Within LDA, Ta/N co-doped o-HfO2 (nonpolar Pbcn, Ta on 12.5% of cation sites, N on 6.25% of anion sites) (zero pressure, one Hf28Ta4O60N4 SQS) (remark: not checked against measurements) is found to have a shortest edge of the pseudocubic cell of 4.867 Å, a middle edge of the pseudocubic cell of 5.131 Å and a longest edge of the pseudocubic cell of 5.644 Å.
Within PBEsol on r²SCAN+rVV10 geometries, anatase TiO2 with 2 Nd for Ti and 1 O vacancy in 12 formula units (lowest arrangement found, stress-free, space group P1, the ideal anatase cell's axes a ≤ b) (remark: not checked against measurements; the anatase cell is partly reconstructed) is found to have a mean Born effective charge of Ti along a of 5.31 e, a mean Born effective charge of Ti along b of 5.54 e, a mean Born effective charge of Ti along c of 4.96 e, a mean Born effective charge of Nd along a of 4.58 e, a mean Born effective charge of Nd along b of 4.41 e and a mean Born effective charge of Nd along c of 4.38 e.
thermal atomic layer deposition of CoSi2 from sequential pulses of Co(acac)3, SiH4 and H2 on the Si-terminated CoSi2(111) surface (doses: 10 Pa for 2 s then 100 Pa for 10 s then 100 Pa for 10 s, with 5 s purges, acac: acetylacetonate) was studied in a mean-field microkinetic model on rev-vdW-DF2 (worse than guessing on published processes) (remark: this model missed its lab check; growth from the precursor alone may be false; the model has no sink for the precursor's carbon, so any that stays limits growth; no growth of CoSi2, with solid SiO2 favoured; that may be false, as this functional puts deposition too far uphill), where its net Co growth per cycle (100 °C) equals 0.00 atoms/nm², its net Si growth per cycle (100 °C) equals 0.00 atoms/nm², its net Co growth per cycle (300 °C) equals 0.034 atoms/nm² and its net Si growth per cycle (300 °C) equals 0.067 atoms/nm².
Within DLPNO-CCSD(T)/CBS//B3LYP-D4 plus ωB97M-V/SMD solvation, the aqueous cleavage of the Si-C bond of Si(OH)3-CH2OH (a cluster model of a low-k film, as made or after a plasma) by HF (3 additional explicit water molecules, 1 M etchant, associative mechanism) (remark: this method missed its lab check; the change with temperature is unreliable) is found to have a log10 of the Eyring rate per bond in s⁻¹ (80 °C, 1 mol/L of etchant) of -12.9.